Simulation summary

crystal	symmetry	theory	result	observed
V8Ni	I4/mmm	r2SCAN	proportion of the positive part of the thermal expansion coefficient α at room temperature cancelled by phonons with Grüneisen parameter γ < 0, from the r2SCAN functional 0.00 %; fully quasi-harmonic mean linear thermal expansivity at room temperature computed with r2SCAN 8.1 ppm/°C; mean linear CTE mismatch with 21 × 10⁻⁶/K at room temperature (r2SCAN) 13.1 ppm/°C	-
Ag2 S3 Si1	P21/c	r2SCAN	proportion of the positive part of the thermal expansion coefficient α at room temperature cancelled by phonons with Grüneisen parameter γ < 0, from the r2SCAN functional 0.00 %; fully quasi-harmonic mean linear thermal expansivity at room temperature computed with r2SCAN 21.2 ppm/°C; maximum coefficient of linear thermal expansion in any direction at room temperature (r2SCAN) 32.2 ppm/°C; minimum principal CTE α_min at room temperature (r2SCAN) -1.0 ppm/°C; lowest axial thermal expansion coefficient α_min at room temperature from r²SCAN -1.0 ppm/°C	-
chromium aluminium carbide MAX phase	P63/mmc	r2SCAN	proportion of the positive part of the thermal expansion coefficient α at room temperature cancelled by phonons with Grüneisen parameter γ < 0, from the r2SCAN functional 0.00 %; fully quasi-harmonic mean linear thermal expansivity at room temperature computed with r2SCAN 9.7 ppm/°C	linear thermal expansion coefficient 13.3 10⁻⁶/K (211 MAX phase, polycrystal, dilatometry)
Nb3 Sb2 Te5	I-43m	r2SCAN	proportion of the positive part of the thermal expansion coefficient α at room temperature cancelled by phonons with Grüneisen parameter γ < 0, from the r2SCAN functional 0.00 %; fully quasi-harmonic mean linear thermal expansivity at room temperature computed with r2SCAN 8.8 ppm/°C; isochoric thermal pressure coefficient with all vibrational modes fully excited (r2SCAN) 2.56 MPa/K	-
Al1 B3 Sc1	R-3m	r2SCAN	proportion of the positive part of the thermal expansion coefficient α at room temperature cancelled by phonons with Grüneisen parameter γ < 0, from the r2SCAN functional 0.00 %; fully quasi-harmonic mean linear thermal expansivity at room temperature computed with r2SCAN 7.9 ppm/°C; isochoric thermal pressure coefficient γV over the range 300 to 1000 K from r²SCAN 4.92 MPa/K	-
MgHgSi2As4	I-4	r2SCAN	proportion of the positive part of the thermal expansion coefficient α at room temperature cancelled by phonons with Grüneisen parameter γ < 0, from the r2SCAN functional 10 %; fully quasi-harmonic mean linear thermal expansivity at room temperature computed with r2SCAN 6.1 ppm/°C; maximum coefficient of linear thermal expansion in any direction at room temperature (r2SCAN) 8.9 ppm/°C; minimum principal CTE α_min at room temperature (r2SCAN) 0.1 ppm/°C; lowest axial thermal expansion coefficient α_min at room temperature from r²SCAN 0.1 ppm/°C	-
ordered HfGe0.25Si0.75	P21/m	r2SCAN	proportion of the positive part of the thermal expansion coefficient α at room temperature cancelled by phonons with Grüneisen parameter γ < 0, from the r2SCAN functional 0.00 %; fully quasi-harmonic mean linear thermal expansivity at room temperature computed with r2SCAN 8.3 ppm/°C	-
Cr1 Nb4 Si3	I4/mcm	r2SCAN	proportion of the positive part of the thermal expansion coefficient α at room temperature cancelled by phonons with Grüneisen parameter γ < 0, from the r2SCAN functional 0.00 %; fully quasi-harmonic mean linear thermal expansivity at room temperature computed with r2SCAN 7.1 ppm/°C; thermal stress σth per kelvin on Si (α from r2SCAN) 1.61 MPa/K	-